amorphous HfO2 surface bearing 6.7 OH groups per nm², reaction HfCl4 → HfCl3* + Cl* at a full inhibitor layer of butanethiol (bound by BuSH + OH* → C4H9S* + H2O; 3.3 per nm²), less one molecule per cell,, A = 1.19 nm², P = 10 Pa / transition-state theory on HSE06-D3(BJ)//r2SCAN+rVV10 (remark: not checked against measurements; one patch of a glass that a learned potential made; the product can fall back, so it assumes a further step that takes 1 s; with estimated vibrations) / log10 of the net rate per site in s⁻¹, ignoring competing reactions (150 °C): -7.1 / log10 of the net rate per site in s⁻¹, ignoring competing reactions (250 °C): -5.8 / log10 of the net rate per site in s⁻¹, ignoring competing reactions (350 °C): -4.9
amorphous SiO2 surface bearing 4.1 OH groups per nm², reaction O-H* + Ru(tmm)(CO)3 → O-Ru(CO)3(tmm·H)* (Ru(tmm)(CO)3 = tricarbonyl(trimethylenemethane)ruthenium) at a full inhibitor layer of (tert-butyl)(dimethylamino)dimethylsilane (bound by SiMe2(tBu)(NMe2) + H* → SiC6H15* + C2H7N; 2.1 per nm²), less one molecule per cell,, A = 1.45 nm², P = 10 Pa / transition-state theory on r2SCAN+rVV10 (remark: not checked against measurements; from a constrained structure, not a true saddle; one patch of a glass that a learned potential made; the product can fall back, so it assumes a further step that takes 1 s; the slab has a lower form; with estimated vibrations) / log10 of the net rate per site in s⁻¹, ignoring competing reactions (150 °C): -10.0 / log10 of the net rate per site in s⁻¹, ignoring competing reactions (250 °C): -10.8 / log10 of the net rate per site in s⁻¹, ignoring competing reactions (350 °C): -11.4
amorphous Si3N4 with 4.3 NH2 and 4.3 NH per nm², reaction N-H* + Ru(EtCp)(dmpd) → N-Ru(dmpd)* + EtCpH (Ru(EtCp)(dmpd) = (2,4-dimethylpentadienyl)(ethylcyclopentadienyl)ruthenium) at a full inhibitor layer of acetylacetone (enol) (bound by Hacac + NH2* → C5H7O2* + NH3; 3.4 per nm²), less one molecule per cell,, 1.16 nm² cell, gas at 10 Pa / transition-state theory on HSE06-D3(BJ)//r2SCAN+rVV10 (remark: not checked against measurements; a spectator ligand has slipped on or left its metal; crowded by its periodic images; its edge-sharing tetrahedra may be unusually reactive; one patch of a glass that a learned potential made; the slab has a lower form; with estimated vibrations) / log10 of the net rate per site in s⁻¹, ignoring competing reactions (150 °C): -36.4 / log10 of the net rate per site in s⁻¹, ignoring competing reactions (250 °C): -30.0 / log10 of the net rate per site in s⁻¹, ignoring competing reactions (350 °C): -25.6
amorphous Al2O3 surface bearing 7.2 OH groups per nm², reaction [C2H3O2]* + Mo(MeCp)(CO)2(NO) → [C2H3O2]Mo(MeCp)(CO)(NO)* + CO (Mo(MeCp)(CO)2(NO) = dicarbonyl(methylcyclopentadienyl)(nitrosyl)molybdenum) at a full inhibitor layer of acetic acid (bound by AcOH + OH* → C2H3O2* + H2O; 5.4 per nm²), A = 1.11 nm², P = 10 Pa / transition-state theory on rev-vdW-DF2//r2SCAN+rVV10 (remark: not checked against measurements; from a constrained structure, not a true saddle; one patch of a glass that a learned potential made; the reference layer relaxed to a lower form; the slab has a lower form; with estimated vibrations) / log10 of the net rate per site in s⁻¹, ignoring competing reactions (150 °C): -15.5 / log10 of the net rate per site in s⁻¹, ignoring competing reactions (250 °C): -13.0 / log10 of the net rate per site in s⁻¹, ignoring competing reactions (350 °C): -11.2